DFT results

Crystal; Symmetry; Theory; Remark; Result
SnSiO4; P21; PBE; doubtful; directional harmonic mean hole mass ⟨1/mh*⟩⁻¹ 5.488 mₑ
Ge2NPO; Cc; AM05; -; directional harmonic mean hole mass ⟨1/mh*⟩⁻¹ 1.384 mₑ
WSSe; P3̄m1, #164; r2SCAN; -; directional harmonic mean hole mass ⟨1/mh*⟩⁻¹ 0.751 mₑ
Ba₃CaF₄Cl₄; I4mm, #107; PBE; doubtful; directional harmonic mean hole mass ⟨1/mh*⟩⁻¹ 1.943 mₑ
MgZn₂CdO₄; Pm, #6; LDA; -; directional harmonic mean hole mass ⟨1/mh*⟩⁻¹ 0.456 mₑ
Al₁₀InGaN₁₂; C2/m, #12; LDA; -; directional harmonic mean hole mass ⟨1/mh*⟩⁻¹ 0.768 mₑ
Pb₃SnI₈; P2/m, #10; r2SCAN+D3(BJ); -; directional harmonic mean hole mass ⟨1/mh*⟩⁻¹ 1.139 mₑ
Cs₂SBr₃I₃; R3m, #160; PBEsol; -; directional harmonic mean hole mass ⟨1/mh*⟩⁻¹ 0.913 mₑ
BeSnP2; I-42d; r2SCAN+D3(BJ); -; "directional harmonic mean hole mass ⟨1/mh*⟩⁻¹ 0.244 mₑ; shear modulus (VRH average) 56.16 GPa; aggregate Young's modulus Y (VRH) 137.0 GPa; second-order elastic constant C11 135.9 GPa; second-order elastic constant C12 55.74 GPa; second-order elastic constant C13 53.72 GPa"
Li₆CdCl₈; Fm3̄m, #225; PBE+D3(BJ); doubtful; directional harmonic mean hole mass ⟨1/mh*⟩⁻¹ 1.512 mₑ
Sn3Si5; Pm; PBE; doubtful: the gap is so narrow that the bands may be inverted; directional harmonic mean hole mass ⟨1/mh*⟩⁻¹ 0.113 mₑ
BaSr₃O₄; Pm3̄m, #221; r2SCAN; -; directional harmonic mean hole mass ⟨1/mh*⟩⁻¹ 0.875 mₑ